Calculated properties

otherwise H-covered Si(110), band of the Si-H stretch of SiH bonded to Ge and two Si (one mode per cell) at the reacting site after the step BH3(g) → BH2* + H* (at two bonded surface atoms (bare Ge and bare Ge)), 1.3 nm² cell
functional: rev-vdW-DF2
remark: the product may have lower forms
d_avg of the bonds involved in the stretching mode: 1.507 Å

β-Si3N4(0001) with 6.0 NH2 and 6.0 NH per nm², band of the Si-N stretch of NH2 bonded to Si (mixed with the motion of the slab's own bonds; one mode per cell) at the reacting site after the step N-HfCl2(NH2)* + NH3 → N-HfCl(NH2)2* + HCl (earlier: HfCl4 binds at N-H and loses Cl as HCl, then NH3 replaces the grafted group's Cl with NH2, releasing HCl), 1.5 nm² cell
functional: GGA-PBEsol
remark: the product may have lower forms
d_avg of the bonds involved in the stretching mode: 1.740 Å

pristine Mo(110), band of the B-F stretch of F bonded to B and Mo (one mode per cell) at the reacting site before the step F* + BF2* → BF3 (earlier: BF3 dissociates at its bond to F), 1.1 nm² cell
functional: r²SCAN+rVV10
d_avg of the bonds involved in the stretching mode: 1.390 Å
axial component of the bond's Cartesian interatomic force constant: 20.2 eV/Å²

MgO(111) hydroxylated to 13.1 bridging OH per nm², band of the antisymmetric N-C stretch of CH3 bonded to N (3 modes per cell) at the reacting site after the step O-H* + Hf(NMe2)4 → O-Hf(NMe2)3* + HNMe2, 0.9 nm² cell
functional: rev-vdW-DF2
remark: the product may have lower forms
d_avg of the bonds involved in the stretching mode: 1.451 Å

hydroxylated α-cristobalite SiO2(101) (single silanols, 4.9 OH/nm²), band of the Hf-O stretch of OH bonded to Hf (the higher in wavenumber of 2 such; one mode per cell) at the reacting site before the step Hf-O-H* + SiMe3(NMe2) → Hf-O-SiMe3* + HNMe2 (earlier: HfCl4 binds at O-H and loses Cl as HCl, then H2O replaces the grafted group's Cl with OH, releasing HCl (three times)), 1.6 nm² cell
functional: GGA-PBEsol
d_avg of the bonds involved in the stretching mode: 1.918 Å

clean Ge(001)-(2×1) surface, band of the Ge-Si stretch of SiH bonded to two Cl and Ge (one mode per cell) at the reacting site after the step SiH2Cl2(g) → SiHCl2* + H* (at the two atoms of one dimer (bare Ge and bare Ge)), 2.6 nm² cell
functional: rev-vdW-DF2
remark: the product may have lower forms
d_avg of the bonds involved in the stretching mode: 2.373 Å

amorphous InGaZnO4 with 6.9 OH/nm², band of the symmetric Mo-O stretch of O bonded to Mo (one mode per cell) at the reacting site before the step O-H* + O-MoO2Cl* → (O)2MoO2* + HCl (earlier: MoO2Cl2 binds at O-H and loses Cl as HCl), 1.2 nm² cell
functional: rev-vdW-DF2
remark: one small patch, and a learned potential made the glass
d_avg of the bonds involved in the stretching mode: 1.712 Å

hydroxylated monoclinic HfO2(001) slab carrying 7.6 bridging OH groups per square nanometer, band of the O-H stretch of hydrogen-bonded OH bonded to two Hf (one mode per cell) at the reacting site after the step O-H* + O-MoO2Cl* → (O)2MoO2* + HCl (earlier: MoO2Cl2 binds at O-H and loses Cl as HCl), 1.1 nm² cell
functional: rev-vdW-DF2
remark: the product may have lower forms
d_avg of the bonds involved in the stretching mode: 1.020 Å

Ir(111) surface with a (2×2) overlayer of O in fcc hollows at 0.25 ML coverage, band of the C-H stretch of CH bonded to two C and Ru (5 modes per cell) at the reacting site after the step RuCp2 → Ru(C5H5)* + C5H5*, 1.0 nm² cell
functional: rev-vdW-DF2
remark: the product may have lower forms
d_avg of the bonds involved in the stretching mode: 1.089 Å

Si0.5Ge0.5(100)-(2×1):H (one H bonded to each dimer atom), band of the symmetric Hf-N stretch of N bonded to two C and Hf (mixed with the rock of CH3 bonded to N; symmetric N-C stretch of CH3 bonded to N; one mode per cell) at the reacting site after the step Si-H* + Hf(NMe2)4 → Si-Hf(NMe2)3* + HNMe2, 1.2 nm² cell
functional: GGA-PBEsol
remark: one random arrangement of the alloy; the product may have lower forms
d_avg of the bonds involved in the stretching mode: 2.008 Å

bare Ru(0001), band of the C-C stretch of CH bonded to two C and Ru (the 3rd highest in wavenumber of 5 such; one mode per cell) at the reacting site after the step RuCp2 → Ru(C5H5)* + C5H5*, 1.0 nm² cell
functional: GGA-PBEsol
remark: the product may have lower forms
d_avg of the bonds involved in the stretching mode: 1.428 Å

hydroxylated α-Al2O3(0001) surface with 15.3 bridging OH groups per nm², band of the O-H stretch of hydrogen-bonded OH bonded to two Al (one mode per cell) at the reacting site before the step O-H* + O-SiMe2(NMe2)* → (O)2SiMe2* + HNMe2 (earlier: SiMe2(NMe2)2 binds at O-H and loses NMe2 as HNMe2), 1.4 nm² cell
functional: rev-vdW-DF2
d_avg of the bonds involved in the stretching mode: 1.003 Å

pristine Rh(111), band of the C-H stretch of CH3 bonded to N (the higher in wavenumber of 2 such; 2 modes per cell) at the reacting site after the step SiMe3(NMe2) → SiMe3* + NMe2*, 1.0 nm² cell
functional: r²SCAN+rVV10
remark: the product may have lower forms
d_avg of the bonds involved in the stretching mode: 1.098 Å
axial component of the bond's Cartesian interatomic force constant: 28.4 eV/Å²